DFT results

[r²SCAN] Cu₃Al₂, (001) surface slab, about 10 Å thick ({103} on the underlying tetragonal axes): work function = 4.5 eV